Simulation summary

Ru in P63/mmc, free-standing 0.44 nm diameter [2-1-10] nanowire, 3 atoms per repeat by PBEsol on rescaled r2SCAN geometries -> density of states at the Fermi level 1.49 states/(eV atom)
copper dialuminide (CuAl<sub>2</sub>) in I4/mcm, unsupported (110) film with a thickness of 1.41 nm, made, 13-layer slab, Al-terminated on both sides, outermost Al–Al interlayer spacing 1.35 Å before relaxation by PBEsol on rescaled r2SCAN geometries -> density of states at the Fermi level 0.376 states/(eV atom)
silver (Ag) in Fm-3m, freestanding nanowire (growth direction [100], diameter 0.57 nm), periodic cell containing 6 atoms by PBEsol + non-self-consistent spin-orbit coupling on rescaled r2SCAN geometries -> density of states at the Fermi level 0.251 states/(eV atom)
CoSi in P213, randomly placed Ge atoms on Si sites, 12.0 per 100 lattice sites, or 24% of the Si sites by PBEsol -> density of states at the Fermi level 0.19 states/(eV atom)
tungsten disilicide (WSi<sub>2</sub>) in I4/mmm, unsupported (110) film with a thickness of 0.68 nm, made, 3 ML thick by PBEsol + non-self-consistent spin-orbit coupling on rescaled r2SCAN geometries -> density of states at the Fermi level 0.874 states/(eV atom)
tantalum nitride (TaN) in P-6m2, randomly distributed C_N substitutional defects, 11.8 defects per 100 lattice sites, i.e. 24% of the N sublattice by r2SCAN on PBEsol geometries -> density of states at the Fermi level 0.42 states/(eV atom)
cobalt (Co) in P6<sub>3</sub>/mmc, unsupported (10-10) film with a thickness of 1.06 nm, made, 10 atomic layers, Co termination top and bottom, bulk-truncated d<sub>12</sub> = 0.71 Å by r2SCAN on rescaled PBEsol geometries -> density of states at the Fermi level 0.813 states/(eV atom)
Mo3Si in Pm-3n, free-standing 0.43 nm thick (110) film, 5 atomic layers, both faces Si-terminated by PBEsol + non-self-consistent spin-orbit coupling on rescaled r2SCAN geometries -> density of states at the Fermi level 0.664 states/(eV atom)
CuAl in C2/m, randomly distributed Cu_Al substitutional defects, 3.0 defects per 100 lattice sites, i.e. 6% of the Al sublattice by LDA on PBEsol geometries -> density of states at the Fermi level 0.21 states/(eV atom)
Al3Sc in Pm-3m, free-standing 1.42 nm thick (111) film, 6 atomic layers by r2SCAN -> density of states at the Fermi level 0.376 states/(eV atom)
tungsten carbide (WC) in P-6m2, unsupported (0001) film with a thickness of 2.41 nm, made, 17 atomic planes, top and bottom surfaces terminated by tungsten by RPBE on rescaled r2SCAN geometries -> density of states at the Fermi level 0.177 states/(eV atom)
cobalt aluminide (CoAl) in Pm-3m, unsupported (110) film with a thickness of 2.99 nm, made, 15 ML thick by RPBE on rescaled PBEsol geometries -> density of states at the Fermi level 0.402 states/(eV atom)
Ti<sub>54</sub>B<sub>36</sub>N<sub>10</sub> with an amorphous structure, quenched from the melt by LDA on PBEsol geometries (remark: some light atoms bonded to each other; a learned potential made the glass) -> density of states at the Fermi level 0.62 states/(eV atom)
ruthenium aluminide (RuAl) in Pm-3m, unsupported (110) film with a thickness of 1.05 nm, made, thickness: 5 atomic layers, adsorbate: F (ordered, top side only), coverage: 7.9 atoms/nm² by PBEsol on rescaled r2SCAN geometries (remark: functionals differ widely on its moments) -> density of states at the Fermi level (per atom of the conductor) 1.01 states/(eV atom)
iridium (Ir) in Fm-3m, unsupported (111) film with a thickness of 1.11 nm, made, thickness: 5 atomic layers, adsorbate: Cl (ordered, top side only), coverage: 7.8 atoms/nm² by PBEsol + non-self-consistent spin-orbit coupling on rescaled r2SCAN geometries -> density of states at the Fermi level (per atom of the conductor) 1.15 states/(eV atom)
MoSi2 in I4/mmm, randomly placed Si atoms on Mo sites, 5.8 per 100 lattice sites, or 17% of the Mo sites by LDA on PBEsol geometries -> density of states at the Fermi level 0.25 states/(eV atom)
cobalt disilicide (CoSi<sub>2</sub>) in Fm-3m, unsupported (111) film with a thickness of 3.07 nm, made, slab of 30 atomic layers cleaved to leave Si 0.77 Å above the underlying Co plane on each face, upper face carrying an ordered array of 8.2 F adatoms per nm² by r2SCAN -> density of states at the Fermi level (per atom of the conductor) 0.355 states/(eV atom)
osmium (Os) in P6<sub>3</sub>/mmc, unsupported (10-10) film with a thickness of 0.47 nm, made, 4 atomic layers, Os termination top and bottom, bulk-truncated d<sub>12</sub> = 0.79 Å by r2SCAN -> density of states at the Fermi level 1.08 states/(eV atom)
palladium silicide (Pd<sub>2</sub>Si) in P-62m, randomly distributed Si_Pd substitutional defects, 5.8 defects per 100 lattice sites, i.e. 9% of the Pd sublattice by PBEsol (remark: many defects may have changed form on relaxing; a cell changed shape, which a film might not allow) -> density of states at the Fermi level 0.26 states/(eV atom)
AuAl2 in Fm-3m, randomly placed Al vacancies, 5.8 per 100 lattice sites, or 9% of the Al sites by r2SCAN on PBEsol geometries -> density of states at the Fermi level 0.32 states/(eV atom)
Cu<sub>65</sub>N<sub>35</sub> with an amorphous structure, quenched from the melt by r2SCAN on PBEsol geometries (remark: some light atoms bonded to each other; partly a metal with trapped N2 molecules; its elements have begun to separate, so it may depend on the cell's size; not fully relaxed; a learned potential made the glass) -> density of states at the Fermi level 0.19 states/(eV atom)
Mo3Al in Pm-3n, free-standing 0.19 nm thick (100) film, 1 atomic layer, both faces Al/Mo-terminated by r2SCAN (remark: magnetic here, unlike the bulk, perhaps spuriously; functionals differ widely on its moments) -> density of states at the Fermi level 0.868 states/(eV atom)
ditantalum nitride (Ta<sub>2</sub>N) in P-3m1, randomly distributed H_N substitutional defects, 12.1 defects per 100 lattice sites, i.e. 36% of the N sublattice by PBEsol (remark: a cell changed shape, which a film might not allow) -> density of states at the Fermi level 0.40 states/(eV atom)
titanium disilicide (TiSi<sub>2</sub>) in Fddd, freestanding nanowire (growth direction [100], diameter 0.95 nm), bulk lattice parameters ordered a < b < c, periodic unit Ti<sub>8</sub>Si<sub>16</sub> with 24 atoms by RPBE on rescaled r2SCAN geometries (remark: partly reconstructed from the ideal cut; functionals differ widely on its moments; its moments gain little, and may vanish with more k-points) -> density of states at the Fermi level 0.629 states/(eV atom)
AuAl in P2<sub>1</sub>/m, anti-site disordering, chemical long-range order 0.00 on a scale from 0 for random to 1 for ordered by PBEsol (remark: the perfect host distorts too; the lattice partly rebuilt itself on relaxing; a cell changed shape, which a film might not allow; not fully relaxed) -> density of states at the Fermi level 0.29 states/(eV atom), energy above the perfect crystal 0.147 eV/atom
niobium arsenide (NbAs) in I4<sub>1</sub>md, freestanding nanowire (growth direction [110], diameter 1.29 nm), 36 atoms/cell, cell formula Nb<sub>18</sub>As<sub>18</sub> by r2SCAN (remark: partly reconstructed from the ideal cut) -> density of states at the Fermi level 0.440 states/(eV atom)
copper (Cu) in Fm-3m, H atoms randomly occupying interstitial sites, defect-to-lattice-site ratio 2.9:100 by r2SCAN on PBEsol geometries -> density of states at the Fermi level 0.28 states/(eV atom)
W in Im-3m, free-standing 0.76 nm diameter [100] nanowire, 9 atoms per repeat by r2SCAN -> density of states at the Fermi level 1.26 states/(eV atom)
Mo5Si3 in I4/mcm, randomly placed Si atoms on Mo sites, 6.2 per 100 lattice sites, or 10% of the Mo sites by PBEsol -> density of states at the Fermi level 0.60 states/(eV atom)
tantalum carbide (TaC) in Fm-3m, randomly distributed Ru_Ta substitutional defects, 2.9 defects per 100 lattice sites, i.e. 6% of the Ta sublattice by LDA on PBEsol geometries -> density of states at the Fermi level 0.30 states/(eV atom)
nickel monoaluminide (NiAl) in Pm-3m, unsupported (110) film with a thickness of 0.61 nm, made, thickness: 3 atomic layers, adsorbate: N (ordered, top side only), coverage: 8.6 atoms/nm² by r2SCAN (remark: the adsorbed layer is unstable against desorbing as molecules) -> density of states at the Fermi level (per atom of the conductor) 0.536 states/(eV atom)
Ru<sub>2</sub>Si in Pnma, randomly distributed Ru_Si substitutional defects, 6.2 defects per 100 lattice sites, i.e. 19% of the Si sublattice by r2SCAN on PBEsol geometries -> density of states at the Fermi level 0.70 states/(eV atom)